MgZrRh (space group Pnma, orthorhombic)
functional: LDA
D(E) averaged from about 0.4 eV below to about 0.4 eV above EF: 0.625 states/eV per atom

MoCo4Pt (space group F-43m, cubic), neutral vacancy on the Pt sublattice (VPt), periodic cell with 24 atoms
functional: r2SCAN-L
remark: doubtful
D(E) averaged from about 0.4 eV below to about 0.4 eV above EF: 1.275 states/eV per atom
spin polarisation in the vicinity of the Fermi level: -45.48 %
total spin magnetic moment of the cell: 20.89 μB
largest on-site spin moment: 1.567 μB

Ge2SnF8, neutral vacancy on the F sublattice (VF) (site 1 of 3) in a sheet, 33-atom cell, chemical potentials of the pure elements
functional: LDA
remark: doubtful: it includes the strain energy of another functional's geometry
E_form: 4.23 eV

MgCuPI (space group Pmm2)
functional: PBEsol
enthalpy of formation: -0.28 eV/atom

Ca2MgRh3 (space group P63/mmc), (10-10) surface, 14.2 Å film
functional: vdW-DF3-opt1
workfunction: 3.20 eV

Mg3ZrIr4 (space group P4/mmm, tetragonal), neutral vacancy on the Mg sublattice (VMg) (site 1 of 3), 32-atom cell, chemical potentials of the pure elements
functional: r2SCAN+SOC
remark: doubtful: it includes the strain energy of another functional's geometry
E_form: 3.95 eV

triclinic CaGe2O5, C incorporated on the Ge sublattice (CGe) (site 3 of 3), site fraction 1/8
functional: HSE06
a-axis lattice constant: 5.474 Å
unit-cell edge length b: 5.390 Å
lattice constant c: 6.752 Å
average bond length at the dopant site (4 nearest neighbors): 1.416 Å
change in average atomic volume: -3.191 %

SiSn (space group Pmna, orthorhombic)
functional: HSE06
D(E) averaged from about 0.4 eV below to about 0.4 eV above EF: 0.072 states/eV per atom